Computed values

According to PBEsol, cubic Mo6RhAl (space group Pm-3) (remark: doubtful: the average over energy may be far from the value at the Fermi level itself, and can even change the other way) has a density of states within about 0.2 eV of the Fermi level of 0.979 states/eV per atom.